Calculated properties

Task: estimate the PBEsol result for sphalerite zinc telluride (under +4.5% shear between [001] and [110]).
Answer: softest optical mode frequency at q = 0 (negative if unstable) 178.0 cm-1

Task: estimate the LDA result for IORb3 (Pm-3m, no. 221).
Answer: softest optical mode frequency at q = 0 (negative if unstable) 39.65 cm-1

Task: estimate the PBEsol result for AgMg2Y (F-43m, no. 216).
Answer: softest optical mode frequency at q = 0 (negative if unstable) 104.5 cm-1, total EPC strength λ 0.275 and electron mean free path (EMFP) at 300 K 8.396 nm

Q: What does r2SCAN give for Hg2SeTe2Zn (Imm2, no. 44) (uniaxially strained by -3.6% along [100])?
A: The softest optical mode frequency at q = 0 (negative if unstable) is 11.44 cm-1.

Q: What does r2SCAN give for As2BaO8Pt (C2/m, no. 12)?
A: The softest optical mode frequency at q = 0 (negative if unstable) is 57.26 cm-1, the ε∞ (isotropic average) is 3.800 and the n_avg (long-wavelength limit, mean over directions) is 1.949.

Task: estimate the PET-OMAD-S (machine-learned potential) result for CGeSi4 (P3m1, no. 156).
Answer: softest optical mode frequency at q = 0 (negative if unstable) 62.19 cm-1

Task: estimate the PBEsol result for Cd2MgO3 (P-3m1, no. 164) (+0.75% (0001) biaxial strain).
Answer: softest optical mode frequency at q = 0 (negative if unstable) 93.47 cm-1, average lattice thermal conductivity at 300 K 5.076 W/(m·K), κL (⊥ c, 300 K) 5.176 W/(m·K), c-axis lattice thermal conductivity at 300 K 4.877 W/(m·K) and lattice thermal conductivity (κxx + κyy + κzz)/3 at 300 K with one isotope per element 5.144 W/(m·K)

Task: estimate the EAM (force field) result for AlNi7 (I4/mmm, no. 139) (-1.5% (100) biaxial strain).
Answer: softest optical mode frequency at q = 0 (negative if unstable) 159.8 cm-1